Computed values

Ba2FeReO6 [P63mc] / r2SCAN meta-GGA / magnetic moment 0.30 μB per atom; vs observed: Ba2FeReO6 (double perovskite, Fm-3m): saturation moment per atom = 0.302 μB (polycrystal, at 6 T, low temperature, SQUID magnetometry)